Task: estimate the BEEF-vdW result for InTa5 (C2/m).
Answer: density of states within about 0.4 eV of the Fermi energy 0.865 states/eV per atom

Q: What does HSE06 give for Br5PSr4 (C2/m)?
A: The ΔEf is -2.13 eV per atom.

Task: estimate the HSE06 result for the (110) surface of NiAlS2 (I-42d) (3.7 Å film).
Answer: largest on-site spin moment 0.904 μB

Q: What does r2SCAN+SOC give for the (11-20) face of ordered Hf0.75Ti0.25P (P3m1) (9.0 Å film)?
A: The density of states within about 0.2 eV of the Fermi energy is 0.493 states/eV per atom.

Q: What does HSE06 give for neutral Fe_Ni (site 2 of 2) in FeNi6Rh (P-6m2) (24-atom cell) (remark: doubtful: the cells may be in different spin or electronic states, so their differences needn't come from the stated change)?
A: The density of states within about 0.4 eV of the Fermi energy is 0.252 states/eV per atom, the spin polarization P close to the Fermi level is -23.59 % and the net spin magnetic moment per cell is 31.07 μB.

Q: What does vdW-DF3-opt2 give for 1T-niobium disulphide?
A: The density of states within about 0.4 eV of the Fermi energy is 0.537 states/eV per atom.

Task: estimate the rev-vdW-DF2 result for the (110) surface of AuCu (Pm-3m) (10.8 Å film).
Answer: theoretical band gap Eg 0.00 eV

Q: What does MACE-MPA-0+D3(BJ) (machine-learned potential) give for ScAgSe2 (P212121)?
A: The volume per atom is 21.3 Å3/atom.